DFT results

Within MACE-MPA-0 (machine-learned potential), the point defect As_Se (next to 3 Zr) in MoSe2Te2Zr (P3m1, #156) (1 out of 8) (remark: doubtful: it includes the strain energy of another functional's geometry) is found to have a substitution energy E_sub of 1.7 eV.
Within DFT-PBEsol, the point defect Te_Sb (site 3 of 4) in GaIn3Sb4 (P3m1, #156) (x_Te = 6.25%) is found to have an electronic DOS in a window of about ±0.4 eV centered on the Fermi energy of 0.115 states/eV per atom.
Within DFT-PBEsol, CsO4Rb3 (C2, #5) is found to have a longitudinal sound velocity v_l (polycrystalline) of 3.116 km s⁻¹, a transverse elastic wave velocity in the polycrystal of 1.491 km s⁻¹ and a Debye temperature Θ_D from the average sound velocity of 176.3 K.
Within DFT-PBEsol, AsNbSi (P4/nmm, #129) is found to have a ΔH_f of -0.7 eV per atom.
Within DFT-PBE, Al substituting for Si (site 1 of 5) in SnSi5C3Ge3 (P3m1) (6.67% Al) is found to have an electronic DOS in a window of about ±0.4 eV centered on the Fermi energy of 0.136 states/eV per atom.
Within GFN1-xTB (tight binding), tungsten triselenide (P4/ncc, #130) (remark: doubtful: it relaxed to a cell whose proportions differ from the given one's by over 8%) is found to have a calculated band-gap energy of 0.4 eV.
Within DFT-PBE, the (11-20) surface of hcp Cu (P63/mmc) (7.7 Å film) is found to have an electronic DOS in a window of about ±0.2 eV centered on the Fermi energy of 0.386 states/eV per atom.
The (11-20) surface of MnTiAsSb (P3m1) (3.7 Å film) was studied in DFT-PBE, where its magnetization M equals 1.1 μB per atom.